Computed values

| Formula | Space group | System | Theory | Result |
|---|---|---|---|---|
| WFe14Si | Cmmm | - | r2SCAN | ρλ figure of merit along the worst transport axis 22.0 ×10⁻¹⁶ Ω m²; charge-current spin polarization P_j 34 % |
| CaHf4Rh5 | P4/mmm | - | r2SCAN | bandwidth of hyperbolic dispersion 0.00 eV; mean ε2 over 800–2500 nm (interband only, no Drude term) 38 |
| orthorhombic TlBa2InO5 | Ima2 | - | r2SCAN | per-atom electron population of the occupied Tl(6s) states 0.9; occupied Tl 6s band center relative to the valence band maximum -5.60 eV; per-atom electron population of the occupied Tl(6p) states 0.9; occupied Tl 6p band center relative to the valence band maximum -2.78 eV; per-atom electron population of the occupied Ba(5p) states 5.9; occupied Ba 5p band center relative to the valence band maximum -10.86 eV |
| KTl2NpCl8 | P2/m | 237Np Mössbauer spectrum | r2SCAN+rVV10 | δ(Np) relative to NpAl2 -6 mm/s |
| tetragonal MnPd6As | P4/mmm | - | r2SCAN | ε_2^inter(3 eV) 14; ε_2^inter(5 eV) 6.1 |
| hexagonal Hf4AuPN2 | P-6m2 | - | r2SCAN | Hf–N nearest-neighbor distance 2.25 angstrom; Hf–P nearest-neighbor distance 2.60 angstrom; Hf–Au nearest-neighbor distance 2.91 angstrom |
| Sr3LaMn4O12 | P-42m | - | r2SCAN+U | Drude plasma energy ħΩ_p 2.81 eV; √⟨v_F²⟩ 5.67 ×10⁵ m/s; ρ·λ 38.0 ×10⁻¹⁶ Ω m²; min. plasma freq. 2.42 eV; maximum Drude plasma frequency 3.46 eV; electrical resistivity times electron mean free path (ρ·λ) for transport along the best axis 26.3 ×10⁻¹⁶ Ω m² |
| orthorhombic MgVB4 | Immm | - | r2SCAN | net magnetic moment μ 0.00 μ_B/atom |
| V5Cr4Co | P4/mmm | - | r2SCAN | small-sphere absorption in water over the 400–700 nm range 7.1 μm²/μm³; small-sphere absorption in water over the 700–1350 nm range 4.8 μm²/μm³ |
| monoclinic NaAc2TaO6 | P2_1/c | - | HSE06 | calculated band gap E_g 5.80 eV |
| monoclinic LaIn2AlSe6 | C2/c | - | HSE06 | calculated band gap E_g 2.16 eV |
| bixbyite-type uranium sesquinitride | - | - | r2SCAN | spontaneous magnetization 0.45 T; spin polarization ratio at the Fermi level 100 % |